First-principles data

When Cu4HfTe4 in No. 121 is calculated with HSE06, the electronic dielectric constant is 8.55, the index of refraction (n) is 2.92, the double refraction is 0.020, the below-bandgap Fresnel reflectance is 0.241 and the electronic part of the polarisability (αel) is 37.2 Å³ per formula unit.